| Crystal | Symmetry | System | Theory | Atomic magnetic moment of molybdenum [μB] |
|---|---|---|---|---|
| Ir | Fm3̄m | Mo solute atom at the (111) surface, surface: vicinal (332) (unreconstructed), step: B (close-packed, triangular microfacet), terrace width: 12.5 Å, line density: 1 Mo/8.1 Å of step, site: substitutional Mo_Ir in the step edge | GGA-PBEsol | 0.0 |